formula  space group  case  functional  remark  result
PdNi$_{3}$Ge$_{2}$Si$_{2}$  Pm, monoclinic  +2.4% biaxial strain in the (100) plane  PBEsol  doubtful  energy relative to the unstrained cell 11.07 meV/atom
CrW$_{2}$CN$_{2}$  Amm2, orthorhombic  +1% uniaxial strain along [100]  PBEsol  -  longest distance from C to its first shell of neighbours 2.167 Å; mean transverse strain -0.194 %
LiAlO$_{2}$  P4$_{1}$2$_{1}$2, tetragonal  -  MACE-MPA-0 (machine-learned potential)  -  bulk modulus 91 GPa
Mn$_{2}$NiAuPb$_{2}$  R3m, rhombohedral  -  LAK  -  density of states within about 0.2 eV of the Fermi level 0.401 states/eV per atom; spin polarisation near the Fermi level -0.66 %; largest spin moment on one atom 4.214 μB